Within r²SCAN + SOC, Ag2GeTeO6 (No. 163) is found to have an energy separation of the spin-split valence bands of 0.00 meV, a valence-band linear Rashba/Dresselhaus spin-splitting coefficient of 0.00 eV Å, a conduction-band spin splitting of 0.00 meV and a CB spin-splitting coefficient α of 0.00 eV Å.